DFT results

gas-phase ion-pair formation e⁻ + PH2(NEt2) → PH(NEt2)⁺ + H⁻ + e⁻; ωB97M-V//ωB97X-D3(BJ) (remark: not checked against measurements); thermochemical onset at 0 K: 8.79 eV
GaAs (F-43m, cubic), As vacancy at the As-core 30° Shockley partial, Burgers vector 1/6⟨112⟩, line along ⟨110⟩, glide plane (111), core structure: glide set, with its core atoms paired along the line, one defect per 16.0 Å of line; r2SCAN meta-GGA; distance r from the core center, most stable site, charge state -1: 1.0 Å; excess Voronoi cell volume in the defect-free core at its preferred segregation site (charge state -1): 5.3 %
Ni5Al3 (Cmmm, orthorhombic), point defect v_Al, in the setting with a < b; r2SCAN + transition-state theory with r2SCAN vibrations (remark: this method missed its lab check on diffusion in compounds; a lower path may exist); log10 Dd ∥ a (defect diffusivity in cm²/s, T = 300 °C): -22.3
gas-phase dissociative electron attachment e⁻ + SiF(NMe2) → Si(NMe2)⁻ + F; ωB97M-V//ωB97X-D3(BJ) (remark: not checked against measurements; a ground state's spin is unsure); thermochemical onset at 0 K: 6.35 eV
single H trapped at an O vacancy in amorphous In–Zn–O with an In:Zn cation ratio of 2:1, H attached to In (1.95 Å) and a second In (2.05 Å), 2.38 Å from the closest O, charge state q = -1; r2SCAN meta-GGA (remark: a learned potential made the glass; this method's wavenumbers just missed their lab check); highest-frequency H vibrational mode (harmonic): 1241 cm⁻¹; net charge on H by Bader partitioning: -0.48 e
an O vacancy holding one H in amorphous In-Zn oxide (In:Zn = 1:5), Fermi level at the conduction band minimum, against ½O2 and ½H2; DD-PBE0 (remark: a learned potential made the glass; not checked against measurements; some of its traps are shallow in r2SCAN, and may ionise in a larger cell); root-mean-square deviation of the formation energy from its site average, charge -1: 0.58 eV
AlMe2Cl adsorbed on β-Si3N4(0001) with 6.0 Cl and 6.0 NH per nm², molecularly adsorbed at 0.67 per nm²; HSE06-D3//r2SCAN+rVV10 (remark: not checked against measurements; counts from the monomer, though the vapour can be largely dimers; at best metastable, as a reacted form is lower in r2SCAN+rVV10); electronic adsorption energy ΔE_ads, exothermic negative: -0.51 eV
Ta vacancy in amorphous Ta39Al14N47, averaged over the different sites; r2SCAN meta-GGA (remark: not checked against measurements; a learned potential made the glass; sites were chosen for an easy hop of the host's atom); E_f (vs. bulk Ta): 2.61 eV
clean (110) surface of Ta, reaction Ru(dmbd)(CO)3 → Ru(dmbd)(CO)2* + CO* (dissociative adsorption; dmbd = 2,3-dimethylbutadiene), surface cell area 1.23 nm²; r2SCAN+rVV10 (remark: not checked against measurements); adsorption energy prior to reaction, negative for binding: -8.10 eV; reaction energy relative to the separated reactants: -8.55 eV
a-HfO2 with a surface OH coverage of 6.7 per nm², HfCl4 adsorbed on a full inhibitor layer of butanethiol (bound by BuSH + OH* → C4H9S* + H2O; 3.3 per nm²), 1.19 nm² surface unit cell; rev-vdW-DF2//r2SCAN+rVV10 (remark: not checked against measurements; includes a rearrangement of the surface; one patch of a glass that a learned potential made); ΔE_ads for the molecularly adsorbed state (negative = stable): -1.23 eV
3C-SiC, point defect Co_Si, net charge +1 e; GGA-PBEsol (remark: from a small supercell, whose images affect the defect strongly); Co-C bond length (4 nearest C atoms): 1.87 Å; Co–C stretching force constant for the 4 nearest C neighbors: 8.8 eV/Å²
Ru(0001), with a quarter layer of O in hcp hollows (2×2), O atom (bonded to C and Al, and to Ru of the surface) of intact adsorbed AlMe2(OiPr), coverage 0.99 per nm²; PBEsol ΔSCF on r2SCAN+rVV10 geometries (remark: its lab check passed, but had no case like this); O 1s binding energy (referenced to the Fermi level, calibrated to one measured line): 530.87 eV
Al2O3/As-terminated GaAs(001), As atom (bonded to 1 H at 1.51 Å, 1 As at 2.45 Å and 2 Ga at 2.52 to 2.55 Å; 1.6 Å into the GaAs from the interface) in a stack; HSE06 hybrid DFT (remark: one small model of the interface); IAO partial charge on As in the ground state: 0.18 e
gaseous HfCl(OH)2, name: chlorodihydroxohafnium; ωB97M-V//ωB97X-D3(BJ); Hf 5d character of the orbital vacated on vertical ionization: 56 %; Hf 6s character of the orbital vacated on vertical ionization: 38 %; contribution from outside the free atoms' occupied shells to the orbital emptied by vertical ionisation: 6 %; rms radius of the orbital vacated by ionization without geometry relaxation: 1.6 Å
gas-phase ion-pair formation e⁻ + SbH2(OEt) → SbH(OEt)⁺ + H⁻ + e⁻; PBE0-D3(BJ)//ωB97X-D3(BJ) (remark: not checked against measurements); thermochemical onset at 0 K: 9.70 eV
Pca2₁ ZrO2 with 18.8% Sc on cation sites, compensated by vacancies on 4.69% of O sites, cell relaxed to zero stress, single Zr26Sc6O61 SQS, lowest-energy polarization inversion path found with no imposed uniformity, 32 f.u.; GGA-PBEsol (remark: not checked against measurements; a more distorted form of the stress-free polar phase is lower); polarization switching barrier: 13.3 meV per formula unit
C40 NbSi2, orientation-averaged, single crystal, diffuse surface scattering (p = 0); r2SCAN + a Boltzmann size-effect model (remark: not checked against measurements; its bulk resistivity comes from a calculation that missed its lab check); ρ(295 K) of a square wire, w = h = 5 nm: 75.9 uOhm cm; ρ(295 K) of a square wire, w = h = 10 nm: 54.6 uOhm cm; ρ(295 K) of a square wire, w = h = 20 nm: 43.8 uOhm cm; ρ(295 K) of a square wire, w = h = 50 nm: 37.4 uOhm cm
the gas-phase ion-pair formation e⁻ + CuCl(py) → CuCl⁻ + pyridine⁺ + e⁻, py: pyridine; ωB97M-V//ωB97X-D3(BJ) (remark: not checked against measurements); thermochemical onset at 0 K: 9.69 eV
reaction Ti(N(CH3)2)* + H* → Ti* + HN(CH3)2* on Si-terminated TiSi(210) (axes b < c < a); optB88-vdW//rev-vdW-DF2 (remark: the same calculation in rev-vdW-DF2 missed its lab check; the saddle is only one stage's, and another may be higher; DFT didn't follow the whole path); barrier height from the separately adsorbed reactants: 1.47 eV
cubic BAs, point defect F_As; r2SCAN with HSE06 band edges; transition level ε(+/0) measured from the VBM: 0.64 eV; transition level ε(+/0) measured down from the CBM: 1.19 eV; transition level ε(0/−) measured from the VBM: 1.13 eV; transition level ε(0/−) measured down from the CBM: 0.69 eV
cyclo[CH(O)CHCHCHCHCH]* + * → cyclo[CCHCHCH(O)CHCH]* + H* over Mo(110); optB88-vdW//rev-vdW-DF2 (remark: the same calculation in rev-vdW-DF2 missed its lab check); activation energy from the adsorbed reactant: 1.10 eV
SiH2Cl2 on a Si(100)-(2×1) slab whose dimers each hold one NH2 and one H, with all NH2 on the same side of the row, coverage 0.85 per nm², reacted: split into SiNH4Cl (with NH2 from the surface, unbound) and Cl (on Si), 1 Si-Cl bond opened; HSE06-D3//r2SCAN+rVV10 (remark: not checked against measurements; other products may be lower); reactive adsorption energy from the gas (negative if exothermic): -0.85 eV
amorphous InGaZnO4, O atom (bonded to 2 In and 2 Zn; 3.49 Å from the defect) at interstitial H (charge -1; as a hydroxyl; nearest metals Zn at 2.4 Å, Ga at 2.6 Å, In at 2.6 Å, In at 2.9 Å and Zn at 3.2 Å); r2SCAN meta-GGA (remark: such values missed their lab check; a learned potential made the glass; it may ionize in a larger cell; metals trap two of the electrons, and in HSE06 such forms are almost never as stable as charge +1; includes a lasting rearrangement of the glass); ¹⁷O quadrupolar coupling constant C_Q: 0.81 MHz; electric-field-gradient (EFG) asymmetry η: 0.70
sapphire (Al2O3), point defect P_Al, total spin moment of 1 μB in the +1 charge state and 0 μB in the 0 charge state; HSE06 + one-dimensional multiphonon theory (remark: one charge is never the lowest (negative U); other routes probably dominate; such values missed their lab check badly, and real capture can be far faster); σn (direct multiphonon, 300 K, q = +1): 4.2e-17 cm²; σn (direct multiphonon, 150 K, q = +1): 4.5e-17 cm²; σn (direct multiphonon, 450 K, q = +1): 7.6e-17 cm²; direct multiphonon electron capture coefficient at 300 K for the defect in charge state +1: 7.9e-10 cm³/s; thermal activation energy of σn near 300 K, electron capture at q = +1: 0.02 eV